PET-OMAD-S (machine-learned potential) run on HfSiO4 in I41/amd, -0.75% uniaxial strain along [110] finished: energy difference ΔE with respect to the unstrained lattice = 0.293 meV atom⁻¹, uniaxial stress (+ tensile, − compressive) = -1.183 GPa
PET-OMat-S (machine-learned potential) run on BaPt2P in I41/amd, +4.5% biaxial strain in the (110) plane, other dimensions held finished: energy difference ΔE with respect to the unstrained lattice = 58.43 meV atom⁻¹, average in-plane stress (σxx + σyy)/2 (tensile > 0) = 6.990 GPa
DFT (r2SCAN) run on Ga6NP5 in P3m1, biaxially strained by +1% in the (0001) plane finished: energy difference ΔE with respect to the unstrained lattice = 2.388 meV atom⁻¹, average in-plane stress (σxx + σyy)/2 (tensile > 0) = 2.149 GPa
DFT (PBEsol) run on GaAl3SbAs3 in P3m1, +2.4% biaxial strain in the (0001) plane finished: energy difference ΔE with respect to the unstrained lattice = 11.84 meV atom⁻¹, average in-plane stress (σxx + σyy)/2 (tensile > 0) = 3.167 GPa
SevenNet-0 (machine-learned potential) run on Sn2GePb in P-6m2, biaxially strained by +1.6% in the (10-10) plane, cell otherwise fixed finished: energy difference ΔE with respect to the unstrained lattice = 3.727 meV atom⁻¹, average in-plane stress (σxx + σyy)/2 (tensile > 0) = 1.000 GPa
PET-OMat-S (machine-learned potential) run on FeNi9Cu2 in P4/mmm, +2.4% strain along the [001] axis, no transverse cell relaxation finished: energy difference ΔE with respect to the unstrained lattice = 4.801 meV atom⁻¹, uniaxial stress (+ tensile, − compressive) = 5.713 GPa
PET-OMat-S (machine-learned potential) run on Fe8Co3Pt2Ni3 in Amm2, +0.8% biaxial strain in the (100) plane finished: energy difference ΔE with respect to the unstrained lattice = 1.439 meV atom⁻¹, average in-plane stress (σxx + σyy)/2 (tensile > 0) = 2.354 GPa
DFT (r2SCAN) run on hexagonal FeGe in P6/mmm, +2.4% uniaxial strain along [11-20], other dimensions held (remark: doubtful) finished: energy difference ΔE with respect to the unstrained lattice = 6.082 meV atom⁻¹, uniaxial stress (+ tensile, − compressive) = 5.311 GPa
PET-OMat-S (machine-learned potential) run on Li2HCl in R-3m, +3% biaxial strain in the (0001) plane finished: energy difference ΔE with respect to the unstrained lattice = 5.701 meV atom⁻¹, average in-plane stress (σxx + σyy)/2 (tensile > 0) = 2.253 GPa
DFT (r2SCAN) run on TaMo15 in Pm-3m, biaxially strained by +1% in the (001) plane (remark: doubtful) finished: energy difference ΔE with respect to the unstrained lattice = 5.702 meV atom⁻¹
PET-OMat-S (machine-learned potential) run on Pb5MgSe3Te3 in P3m1, biaxially strained by -1.5% in the (11-20) plane finished: energy difference ΔE with respect to the unstrained lattice = 2.792 meV atom⁻¹, average in-plane stress (σxx + σyy)/2 (tensile > 0) = -0.988 GPa
PET-OMat-S (machine-learned potential) run on Ac2O3 in P-3m1, biaxially strained by -2% in the (0001) plane finished: energy difference ΔE with respect to the unstrained lattice = 9.782 meV atom⁻¹, average in-plane stress (σxx + σyy)/2 (tensile > 0) = -4.291 GPa
DFT (PBEsol) run on Sc2FeCo3 in R-3m, biaxially strained by +1.6% in the (0001) plane finished: energy difference ΔE with respect to the unstrained lattice = 4.110 meV atom⁻¹, average in-plane stress (σxx + σyy)/2 (tensile > 0) = 3.559 GPa
AM05 run on cubic TiS2 in Fd-3m, [001], [110] shear strain component = +3.38% finished: energy difference ΔE with respect to the unstrained lattice = 2.625 meV atom⁻¹, shear component of the stress tensor = 1.319 GPa
PET-MAD-S 1.6 (machine-learned potential) run on Al2NbVO8 in Pmma, biaxially strained by +2.4% in the (001) plane, cell otherwise fixed finished: energy difference ΔE with respect to the unstrained lattice = 16.06 meV atom⁻¹, average in-plane stress (σxx + σyy)/2 (tensile > 0) = 8.878 GPa
PET-MAD-S 1.6 (machine-learned potential) run on V5Si in Cmmm, biaxially strained by -1% in the (001) plane finished: energy difference ΔE with respect to the unstrained lattice = 2.807 meV atom⁻¹, average in-plane stress (σxx + σyy)/2 (tensile > 0) = -3.484 GPa
SevenNet-l3i5 (machine-learned potential) run on MgBeMn2Te4 in Cm, +3% uniaxial strain along [010] (remark: doubtful) finished: energy difference ΔE with respect to the unstrained lattice = 3.015 meV atom⁻¹, uniaxial stress (+ tensile, − compressive) = 1.058 GPa
DFT (PBEsol) run on Sr2NiAuAl4 in Amm2, biaxially strained by -1% in the (001) plane (remark: doubtful) finished: energy difference ΔE with respect to the unstrained lattice = 1.916 meV atom⁻¹
DFT (r2SCAN) run on Ga4AlAs2Sb3 in Imm2, biaxially strained by +1% in the (100) plane finished: energy difference ΔE with respect to the unstrained lattice = 2.077 meV atom⁻¹, average in-plane stress (σxx + σyy)/2 (tensile > 0) = 1.316 GPa
PET-OMat-S (machine-learned potential) run on Ba3BiO in Pm-3m, biaxially strained by -1% in the (111) plane finished: energy difference ΔE with respect to the unstrained lattice = 1.430 meV atom⁻¹, average in-plane stress (σxx + σyy)/2 (tensile > 0) = -0.688 GPa
MACE-MPA-0 (machine-learned potential) run on CeNF in R-3m, [1-100], [0001] shear strain component = +5.4% finished: energy difference ΔE with respect to the unstrained lattice = 9.105 meV atom⁻¹, shear component of the stress tensor = 3.737 GPa
SevenNet-0 (machine-learned potential) run on SrPbGe2O6 in Fm-3m, -1.5% axial strain in the [111] direction finished: energy difference ΔE with respect to the unstrained lattice = 2.407 meV atom⁻¹, uniaxial stress (+ tensile, − compressive) = -4.433 GPa
rev-vdW-DF2 run on Ga7AlTeSe7 in P3m1, +1% strain along the [1-100] axis, no transverse cell relaxation finished: energy difference ΔE with respect to the unstrained lattice = 0.584 meV atom⁻¹, uniaxial stress (+ tensile, − compressive) = 0.854 GPa
CHGNet 0.3.0+D3(BJ) (machine-learned potential) run on InGaSSe in R3m, biaxially strained by -1.6% in the (0001) plane finished: energy difference ΔE with respect to the unstrained lattice = 2.186 meV atom⁻¹, average in-plane stress (σxx + σyy)/2 (tensile > 0) = -0.916 GPa
r2SCAN+rVV10 run on Nb2SnReSe8 in Cm, +1.5% uniaxial strain along [010] finished: energy difference ΔE with respect to the unstrained lattice = 1.634 meV atom⁻¹, uniaxial stress (+ tensile, − compressive) = 1.548 GPa
rev-vdW-DF2 run on 1T-HfSe2 in P-3m1, +3.38% shear strain between [11-20] and [1-100] finished: energy difference ΔE with respect to the unstrained lattice = 4.208 meV atom⁻¹, shear component of the stress tensor = 1.607 GPa
DFT (PBEsol) run on Sr2PbB3P3O15 in C2, +3% strain along the [100] axis, no transverse cell relaxation finished: energy difference ΔE with respect to the unstrained lattice = 4.360 meV atom⁻¹, uniaxial stress (+ tensile, − compressive) = 4.267 GPa
PET-OMat-S (machine-learned potential) run on Zr2AgNi3In2 in P-4m2, -3% axial strain in the [001] direction finished: energy difference ΔE with respect to the unstrained lattice = 2.633 meV atom⁻¹, uniaxial stress (+ tensile, − compressive) = -1.770 GPa
PET-MAD-S 1.6 (machine-learned potential) run on MgSc2Ge2 in P4/mbm, [001], [110] shear strain component = +2.25% finished: energy difference ΔE with respect to the unstrained lattice = 2.136 meV atom⁻¹, shear component of the stress tensor = 1.577 GPa
SevenNet-l3i5 (machine-learned potential) run on VCoGe2 in P4/nmm, biaxially strained by -1% in the (001) plane finished: energy difference ΔE with respect to the unstrained lattice = 2.024 meV atom⁻¹, average in-plane stress (σxx + σyy)/2 (tensile > 0) = -2.355 GPa
MACE-MPA-0+D3(BJ) (machine-learned potential) run on rock-salt YN in Fm-3m, biaxially strained by +0.8% in the (110) plane finished: energy difference ΔE with respect to the unstrained lattice = 2.153 meV atom⁻¹, average in-plane stress (σxx + σyy)/2 (tensile > 0) = 2.933 GPa
rVV10 run on C12H8O4S4 in C2221, biaxially strained by +1.2% in the (001) plane finished: energy difference ΔE with respect to the unstrained lattice = 0.571 meV atom⁻¹, average in-plane stress (σxx + σyy)/2 (tensile > 0) = 0.652 GPa